Calculations on the (100) face of monoclinic Ni3Ru4 (C2/m, #12) (thickness t = 8.5 Å) with LDA yield a vacuum work function of 4.67 eV.
Calculations on the (100) surface of CaPtAuAl2 (P4/nmm) (4.3 Å film) with r2SCAN+SOC (remark: doubtful) yield an average DOS within approximately ±0.2 eV of the Fermi level of 0.409 states/eV per atom.
With PBEsol, we obtain for Hg replacing In (HgIn) in monoclinic InZn3Ca2 (Cm, #8) (1 out of 4) an average DOS within approximately ±0.4 eV of the Fermi level of 0.498 states/eV per atom.
Calculations on a neutral Mn vacancy (next to 3 Al, 6 Mn and 3 Ta) in Ta2CrMn8Al (P3m1) (36-atom cell, from the pure elements) with PBEsol yield an E_form of 2.80 eV.
Calculations on Hf replacing Ca (HfCa) in hexagonal AlAu2Ca (P6_3/mmc, #194) (1 out of 8) with PBEsol yield an average DOS within approximately ±0.4 eV of the Fermi level of 0.387 states/eV per atom.
Calculations on Pt5Al (P-62m) with r2SCAN yield a lattice constant a of 4.801 angstrom and a unit cell dimension c of 4.520 angstrom.
With r2SCAN, we obtain for Ti4Ta2MoWAl16 (Pm) an average distance between W and its 12 nearest neighbours of 2.809 angstrom.
With HSE06, we obtain for Fe replacing Al (FeAl) (4-fold site) in θ-Al2O3 (1 out of 16) a calculated maximum gap around the Fermi energy of 4.452 eV, a calculated E_LUMO − E_HOMO of 4.452 eV, a net μ_spin per cell of 5 μ_B and a maximum local spin moment of 3.953 μ_B. In the lab, undoped Al2O3 (θ, C2/m) shows a band gap of 7.4 eV.
Calculations on the (110) face of tetragonal Ag2Gd (I4/mmm, #139) (thickness t = 13.0 Å) with r2SCAN yield a vacuum work function of 3.51 eV.
Calculations on a sheet of ZrHfS6 with HSE06 (remark: doubtful) yield an IP of 6.55 eV.
With MACE-MPA-0 (machine-learned potential), we obtain for orthorhombic ZnCdLa2SbPO2 (I2_12_12_1, #24) a transverse wave speed c_T in a polycrystalline solid of 2.150 km/s and a Debye characteristic temperature from elastic data of 260.7 K.
With PBEsol, we obtain for tetragonal CeTeCl (P4/nmm, #129) an atomic volume of 26.2 Å3/atom.